Computed values

At the HSE03+SOC level, Au5Zn3 [P4/mmm, No. 123] (ε_biax = +1.5% in the (001) plane) shows a calculated band gap Eg of 0.00 eV.
According to PBEsol+DMFT, CaCo3CuB [P6/mmm, No. 191] (ε_biax = -0.75% in the (0001) plane) has a calculated band gap Eg of 0.00 eV.
According to optPBE-vdW, LaAu2AlO4 [C2/m, No. 12] has a calculated band gap Eg of 1.38 eV.
According to r²SCAN, Mn5Fe [Amm2] has a calculated band gap Eg of 0.00 eV.
According to HSE06, MgPt4Ag [F-43m, No. 216] has a calculated band gap Eg of 0.00 eV.
At the HSE06 level, Ba4AgP [P2/m, No. 10] shows a calculated band gap Eg of 0.00 eV.
According to DD-PBE0, AgAlGeO4 [I-4, No. 82] (ε_biax = +2.4% in the (001) plane) has a calculated band gap Eg of 3.43 eV.
At the LDA level, Ta2Ni [I4/mmm, No. 139] shows a calculated band gap Eg of 0.00 eV. When Ta2Ni (C16, I4/mcm) is measured, the band gap is 0 eV (a metal, no gap).